1. splitting of surface-bound ScI3 into surface-bound ScI2 and I on the Al/Sc-terminated (111) face of Al3Sc already carrying 3.4 CH3CH(CH2)CH3 adsorbates per square nanometer, surface cell area 1.16 nm²: harmonic transition-state theory on RPBE//rev-vdW-DF2 (remark: the layer rearranges into a higher form than its reference, and a lower one may exist; the barrier may be too high, as the path starts above the reactants' lowest state; the saddle has no imaginary mode on a rigid slab; may be too fast, as any rise to the separated fragments isn't counted; the reactant is unbound in this method, so this means little) log₁₀ of the forward rate constant kf (s⁻¹) at 200 °C 10.3, log₁₀ of the forward rate constant kf (s⁻¹) at 300 °C 10.6, log₁₀ of the forward rate constant kf (s⁻¹) at 400 °C 10.9
2. monoclinic zirconia, fluorine–vacancy complex (F_O–V_O), at the global minimum of its migration energy profile: DD-r2SCAN (remark: a rival form or path lies close; not checked against measurements) minimum eigenvalue of the elastic dipole tensor P(q = +1), electron chemical potential at the VBM (positive for a defect that expands the host) -4.0 eV, P2 (principal elastic dipole components ordered P1 ≤ P2 ≤ P3, positive = expansive), q = +1, EF = E_VBM -1.0 eV, maximum eigenvalue of the elastic dipole tensor Pij for q = +1 and EF = E_VBM (positive = expansive) 1.6 eV
3. defect complex of an oxygen vacancy and an added hydrogen atom near the a-La2O3/a-HfO2 heterointerface, at a depth of 0.5 Å in amorphous HfO2 from interface 1: TASK (remark: one site in one model; a metastable level in HSE06; the passivant doesn't stay bonded at the defect; includes a wider rearrangement of the stack; the same calculation in HSE06 missed its lab check) E(+3/+2) − EV, with EV of amorphous La2O3 3.26 eV
4. 4H-silicon carbide (#186), defect pair of a boron substitutional on carbon and a vanadium substitutional on silicon, 4H polytype, charge -1, spin 1/2, on the quasi-cubic site of C and the quasi-cubic site of Si, about Cs symmetry, nucleus: C with 3 Si at 1.85 to 1.86 Å and 1 V at 1.97 Å, 1.97 Å from the atom with the most spin, mean of 2 alike: HSE06 (remark: a mean over unlike nuclei or directions; sensitive to the k-mesh) A(¹³C) principal value (smallest in magnitude) -15.6 MHz, intermediate-magnitude principal value of the ¹³C hyperfine tensor -17.2 MHz, A(¹³C) principal value (largest in magnitude) -18.7 MHz, core-polarization contribution to the ¹³C isotropic hyperfine coupling constant 2.83 MHz